Within DFT-PBEsol, F on Ti's site in TiSi2 in Cmcm (remark: not checked against measurements; a host atom left its site as it relaxed) is found to have a ΔEf relative to the most stable F site (Ti-rich limit set by E_f = 0 for a native defect) of 2.66 eV, a ΔEf relative to the most stable F site (Si-rich limit set by E_f = 0 for a native defect) of 0.00 eV and a formation energy above that of the most favorable F site, for chemical potentials at the middle of their allowed range of 0.77 eV.
Off-center F on Cu's site in CuAl2 in I4/mcm was studied in DFT-PBEsol (remark: not checked against measurements), where its ΔEf relative to the most stable F site (Cu-rich limit set by E_f = 0 for a native defect) equals 1.50 eV, its ΔEf relative to the most stable F site (Al-rich limit set by E_f = 0 for a native defect) equals 0.61 eV and its formation energy above that of the most favorable F site, for chemical potentials at the middle of their allowed range equals 1.06 eV.
Within RPBE, off-center F_Ni in NiSi2 in Fm-3m (remark: not checked against measurements; the real crystal may never be dilute in its defects) is found to have a ΔEf relative to the most stable F site (Ni-rich limit set by E_f = 0 for a native defect) of 1.35 eV, a ΔEf relative to the most stable F site (Si-rich limit set by E_f = 0 for a native defect) of 0.00 eV and a formation energy above that of the most favorable F site, for chemical potentials at the middle of their allowed range of 0.36 eV.
Off-center F_Si in Si2Zr in Cmcm (4c silicon site, first neighbor another silicon atom 2.39 Å away) was studied in RPBE (remark: not checked against measurements), where its ΔEf relative to the most stable F site (Zr-rich limit set by E_f = 0 for a native defect) equals 0.00 eV, its ΔEf relative to the most stable F site (Si-rich limit set by E_f = 0 for a native defect) equals 0.97 eV and its formation energy above that of the most favorable F site, for chemical potentials at the middle of their allowed range equals 0.00 eV.
A F_Al center in AlIr in Pm-3m was studied in DFT-PBEsol (remark: not checked against measurements; may not be converged with the cell's size), where its ΔEf relative to the most stable F site (Ir-rich limit set by E_f = 0 for a native defect) equals 1.32 eV, its ΔEf relative to the most stable F site (Al-rich limit set by E_f = 0 for a native defect) equals 1.66 eV and its formation energy above that of the most favorable F site, for chemical potentials at the middle of their allowed range equals 1.49 eV.
A F_Al center in AlRh in Pm-3m was studied in DFT-r2SCAN (remark: not checked against measurements), where its ΔEf relative to the most stable F site (Rh-rich limit set by E_f = 0 for a native defect) equals 0.00 eV, its ΔEf relative to the most stable F site (Al-rich limit set by E_f = 0 for a native defect) equals 2.92 eV and its formation energy above that of the most favorable F site, for chemical potentials at the middle of their allowed range equals 1.28 eV.
F on Au's site in Au in Fm-3m was studied in RPBE (remark: not checked against measurements), where its formation energy relative to the most stable F site equals 0.00 eV.
Within DFT-PBEsol, interstitial F in VSi2 in P6222 (remark: not checked against measurements) is found to have a ΔEf relative to the most stable F site (V-rich limit set by E_f = 0 for a native defect) of 1.54 eV, a ΔEf relative to the most stable F site (Si-rich limit set by E_f = 0 for a native defect) of 2.75 eV and a formation energy above that of the most favorable F site, for chemical potentials at the middle of their allowed range of 0.98 eV.
Off-center F_Co in CoSi2 in Fm-3m was studied in DFT-r2SCAN (remark: not checked against measurements), where its ΔEf relative to the most stable F site (Co-rich limit set by E_f = 0 for a native defect) equals 0.00 eV, its ΔEf relative to the most stable F site (Si-rich limit set by E_f = 0 for a native defect) equals 0.00 eV and its formation energy above that of the most favorable F site, for chemical potentials at the middle of their allowed range equals 0.00 eV.
Within DFT-r2SCAN, F on Si's site in Ni2Si in Pnma (remark: not checked against measurements) is found to have a ΔEf relative to the most stable F site (Ni-rich limit set by E_f = 0 for a native defect) of 0.00 eV, a ΔEf relative to the most stable F site (Si-rich limit set by E_f = 0 for a native defect) of 2.52 eV and a formation energy above that of the most favorable F site, for chemical potentials at the middle of their allowed range of 0.84 eV.
A F_i center in SiTi in Pnma was studied in DFT-r2SCAN (remark: not checked against measurements), where its ΔEf relative to the most stable F site (Ti-rich limit set by E_f = 0 for a native defect) equals 2.89 eV, its ΔEf relative to the most stable F site (Si-rich limit set by E_f = 0 for a native defect) equals 0.90 eV and its formation energy above that of the most favorable F site, for chemical potentials at the middle of their allowed range equals 1.14 eV.
F substituting for Ru in an off-center position in RuAl in Pm3̄m, cubic was studied in RPBE (remark: not checked against measurements), where its ΔEf relative to the most stable F site (Ru-rich limit set by E_f = 0 for a native defect) equals 0.00 eV, its ΔEf relative to the most stable F site (Al-rich limit set by E_f = 0 for a native defect) equals 0.00 eV and its formation energy above that of the most favorable F site, for chemical potentials at the middle of their allowed range equals 0.00 eV.
Off-center F_Al in Al3Sc in Pm-3m was studied in RPBE (remark: not checked against measurements), where its ΔEf relative to the most stable F site (Al-rich limit set by E_f = 0 for a native defect) equals 1.15 eV, its ΔEf relative to the most stable F site (Sc-rich limit set by E_f = 0 for a native defect) equals 0.00 eV and its formation energy above that of the most favorable F site, for chemical potentials at the middle of their allowed range equals 0.00 eV.
A F_i center in Al3Ru2 in I4/mmm was studied in DFT-r2SCAN (remark: not checked against measurements), where its ΔEf relative to the most stable F site (Ru-rich limit set by E_f = 0 for a native defect) equals 0.00 eV, its ΔEf relative to the most stable F site (Al-rich limit set by E_f = 0 for a native defect) equals 2.04 eV and its formation energy above that of the most favorable F site, for chemical potentials at the middle of their allowed range equals 0.97 eV.
Off-center F_Ta in Ta in Im-3m was studied in DFT-PBEsol (remark: not checked against measurements), where its formation energy relative to the most stable F site equals 1.09 eV.
A F_Ir center in Ir in Fm-3m was studied in RPBE (remark: not checked against measurements; may not be converged with the cell's size), where its formation energy relative to the most stable F site equals 0.00 eV.
Within DFT-r2SCAN, interstitial F in Ni2Al3 in P-3m1 (remark: not checked against measurements) is found to have a ΔEf relative to the most stable F site (Ni-rich limit set by E_f = 0 for a native defect) of 0.73 eV, a ΔEf relative to the most stable F site (Al-rich limit set by E_f = 0 for a native defect) of 1.71 eV and a formation energy above that of the most favorable F site, for chemical potentials at the middle of their allowed range of 1.22 eV.
Within RPBE, off-center F_Si in PtSi in Pnma (remark: not checked against measurements; the crystal distorts easily, so it may depend on the cell; may depend on the cell's size) is found to have a ΔEf relative to the most stable F site (Pt-rich limit set by E_f = 0 for a native defect) of 0.00 eV, a ΔEf relative to the most stable F site (Si-rich limit set by E_f = 0 for a native defect) of 1.10 eV and a formation energy above that of the most favorable F site, for chemical potentials at the middle of their allowed range of 0.52 eV.